{"formula": "Li2PbHgBr6", "sg": "R3", "xc": "r²SCAN+rVV10 shifted to the HSE06 gap", "ordinary index no at 589 nm (E ⊥ c)": 2.25, "refractive index along the c axis at 589 nm": 2.19}
{"formula": "ordered Rb₀.₅K₀.₅AsO₃", "sg": "C2/c", "xc": "r²SCAN shifted to the HSE06 gap", "refractive index along the c axis at 589 nm": 1.62, "refractive index along the b axis at 589 nm": 1.67, "n (E ∥ a, λ = 589 nm)": 1.69}
{"formula": "Bi₂AsS₂", "sg": "C2/m", "xc": "r²SCAN+rVV10 shifted to the HSE06 gap", "RI at 589 nm (vibration direction 6° from a)": 4.03, "refractive index at 589 nm nearly normal to the ab plane": 4.24, "refractive index along the b axis at 589 nm": 4.76}
{"formula": "NaBaEuSi₃O₉", "sg": "P2₁2₁2₁", "xc": "r²SCAN shifted to the HSE06 gap", "n (E ∥ a, λ = 589 nm)": 1.65, "refractive index along the b axis at 589 nm": 1.63, "refractive index along the c axis at 589 nm": 1.65}